DFT results

Q: What does ωB97M-V//r²SCAN+rVV10 give for the vacancy left by removing a top Al atom (originally bonded to 6 F) and 3 F on α-AlF3(01-12) at its sixfold-coordinated site (A = 1.92 nm² per surface cell) (remark: not checked against measurements)?
A: The change in energy once the other metal atoms can change sites is -0.27 eV.